Q: What does r²SCAN+rVV10 give for the reaction O-Fe(C5H5)* + H2O + H2O → O-Fe(OH)* + CpH + H2O (co-reactant's ligand exchange; following O-H* + FeCp2 → O-Fe(C5H5)* + CpH; the grafted Fe is bonded to one O and one OH of the surface) on α-cristobalite SiO2(101) with 4.9 single silanols per nm² (1.63 nm² cell)?
A: The length of the longest of 5 scissile Fe–C bonds in the TS geometry is 2.87 Å and the lower bound on the imaginary vibrational wavenumber of the transition state is 886 cm^-1.

Q: What does rev-vdW-DF2//r²SCAN+rVV10 give for the ligand transfer F* + SiHCl3 → Cl* + SiHFCl2, which hands Cl to a top Zn atom (originally bonded to 4 F and 1 O) on F-terminated wurtzite ZnO(101̄0) with 11.9 F/nm² (surface area of 1.34 nm² per cell) (remark: not checked against measurements; the surface is metastable, as it has a lower form)?
A: The most strongly bound state energy found, relative to the isolated reactants is -1.38 eV.

Q: What does HSE06 ΔSCF on r²SCAN geometries give for the sulfur-scandium pair (SN–ScAl) in w-aluminum nitride (charge +1, atom: Sc with 4 N at 2.02 to 2.38 Å and 1 S at 2.42 Å, part of the defect) (remark: such values missed their lab check, which had only other elements)?
A: The Sc 2p XPS chemical shift vs. Sc on the Al site (q = 0) is 0.36 eV.

Q: What does HSE06+D3(BJ) give for a near-interface V_O–H complex for a-Al₂O₃ on SnO(001) (2.7 Å from interface 1 on the SnO side) (remark: one site in one model; includes a wider rearrangement of the stack; an unsure charge correction; the passivant doesn't stay bonded at the defect; not checked against measurements)?
A: The energy required to remove the H atom to a free neutral atom at fixed defect charge +1 is 2.41 eV.

Q: What does PBEsol ΔSCF on HSE06 geometries give for an O atom (bonded to 1 H at 0.96 Å and 1 Si at 1.65 Å with an angle of 115°; bonded to the added H; 1.3 Å into the amorphous SiO2 from the interface) at interstitial H (charge +1; 2.1 Å into the amorphous SiO2 from the interface) in a stack of orthorhombic Hf0.5Zr0.5O2(100) on amorphous SiO2 (remark: atoms' shifts narrowly missed their lab check; one small model of the interface; the alloy is an ordered stand-in)?
A: The EB(O 1s, with defect) − EB(O 1s, same atom without defect) is 2.31 eV, the O 1s chemical shift due to initial-state effects, relative to the same atom in the defect-free system is 1.37 eV and the final-state contribution to the O 1s core-level shift relative to the same atom without the defect is 0.94 eV.

Task: estimate the r²SCAN with a full core hole result for a random O atom in amorphous InZnO_x (In/Zn = 2/1) (non-defective) (remark: such values missed their lab check; a learned potential made the glass).
Answer: center of gravity of the O K-edge absorption from 528 to 548 eV (mean of the 9 sites coordinated to 4 In, 1 eV broadening, energy scale calibrated to the measured ZnO peak) 538.26 eV and mean O K-edge absorption centroid energy of the 4 O atoms bonded to 1 In and 3 Zn (window 528–548 eV, broadening 1 eV, energy scale calibrated to the measured peak of ZnO) 538.52 eV

Q: What does r²SCAN ΔSCF give for an N atom (bonded to 5 Ti at 2.10 to 2.18 Å and 1 Hf at 2.17 Å; 3.0 Å from the defect's centre; in the electrode's outer plane) at an N vacancy (in the electrode's outer plane) in a stack of TiN(001)/m-HfO₂(010)/TiN(001) stack (remark: atoms' shifts narrowly missed their lab check; one small model of the interface; the stack has a lower, rebuilt form)?
A: The N 1s CEBE (zero at EF, scale calibrated to one measured line) is 397.38 eV and the ΔEB(N 1s) relative to the electrode-interior average without the defect is 0.35 eV.

Q: What does HSE give for titanium-site chromium (CrTi) in tetragonal STO in I4/mcm, tetragonal (charge 0, spin 1, about C1 symmetry, nucleus: O with 1 Ti at 1.89 Å, 1 Cr at 1.97 Å and 2 Sr at 2.69 to 2.70 Å, 1.97 Å from the atom with the most spin) (remark: some of the distortion may be the host's own)?
A: The ¹⁷O isotropic hyperfine coupling constant is 1.88 MHz, the electron–nuclear dipolar coupling constant T for ¹⁷O (A∥ = A_iso + 2T) is 1.63 MHz, the ¹⁷O quadrupole coupling constant is -2.75 MHz, the quadrupolar asymmetry parameter ηQ is 0.03, the Voronoi spin population of the atom is 0.025 electrons and the s-projected spin magnetization within the atom's PAW sphere is -0.001 electrons.

Task: estimate the PBEsol ΔSCF on r²SCAN+rVV10 geometries result for an N atom (bonded to 2 C and Ta; one of 5 alike) of intact adsorbed Ta(NMe2)5 on hydroxylated monoclinic ZrO2(-111), with 4.5 bridging OH per nm² (coverage 0.75 per nm²) (remark: not checked against measurements; at best metastable, as a reacted form is lower; a bond of the surface opens).
Answer: N 1s binding energy shift with respect to N bonded to 2 C and Ta in gaseous pentakis(dimethylamido)tantalum, average of 5 such atoms -1.20 eV

Q: What does r²SCAN+rVV10 give for the band of the bend of NH bonded to two Si (mixed with the antisymmetric Si-N stretch of NH bonded to two Si; the 2nd highest in wavenumber of 3 such; one mode per cell) at the reacting site after the step N-H* + HfBr4 → N-HfBr3* + HBr on β-Si₃N₄(0001) functionalized with NH₂ at 6.0/nm² and NH at 6.0/nm² (in-plane cell area of 1.5 nm²) (remark: such values missed their lab check in r2SCAN+rVV10; the product may have lower forms)?
A: The ω_harm is 1159 cm^-1 and the vibrational wavenumber in the harmonic approximation with hydrogen exchanged for deuterium is 1006 cm^-1.

Q: What does rev-vdW-DF2 give for the reaction Al(C2H5)Cl2* → AlCl2* + C2H5* on Al-terminated NiAl(100) (remark: this method puts whole depositions too far uphill)?
A: The reaction energy for separately adsorbed reactants and products is 0.08 eV.

Task: estimate the r²SCAN+rVV10//rev-vdW-DF2 result for the reaction AlH(N(CH3)2)* → Al(N(CH3)2)* + H* on Al/Cu-terminated θ-CuAl2(101) (remark: the same calculation in rev-vdW-DF2 missed its lab check).
Answer: forward activation barrier from the adsorbed reactant 0.59 eV

Task: estimate the ωB97M(2) with measured sublimation enthalpies result for the reaction W(CH3)6(g) + 3 CH3OH(g) → W(s) + 3 HCHO(g) + 6 CH4(g) (remark: the same calculation in ωB97M-V missed its lab check).
Answer: change in enthalpy on reaction, ΔH, at 298 K -4.20 eV

Task: estimate the LC-ωPBE-D3(BJ)/SMD//B3LYP-D4 result for Si–O scission in SiF₃-OH by H₂PO₄⁻(aq) (extra explicit waters: 3, etchant: 1 M, mechanism: associative) (remark: this method missed its lab check; the change with temperature is unreliable).
Answer: log10 of the pseudo-first-order Eyring rate constant per bond in s⁻¹ at 80 °C and 1 mol/L etchant 5.8 and log10 of the pseudo-first-order Eyring rate constant per bond in s⁻¹ at 160 °C and 1 mol/L etchant 7.1

Task: estimate the rev-vdW-DF2//r²SCAN+rVV10 result for the reaction Si(OEt)4 → Si(OEt)3* + OEt* (dissociative adsorption) on clean Si(100) with a buckled-dimer p(2×2) reconstruction (in-plane supercell area of 1.18 nm²) (remark: not checked against measurements).
Answer: reactant adsorption energy (negative if bound) -1.58 eV, product energy relative to the isolated reactants -2.54 eV and reaction energy from the separated reactants to the product, at the best site found -2.67 eV

Q: What does GGA-PBEsol give for Mg+Hf co-substituted rocksalt AlN (cation-site fractions: 12.5% Mg, 12.5% Hf) (unstressed, disorder represented by a single Al₃₆Mg₆Hf₆N₄₈ quasirandom cell) (remark: the same calculation in r2SCAN+rVV10 missed its lab check)?
A: The relative energy (wurtzite phase = 0) is 135.7 meV per formula unit.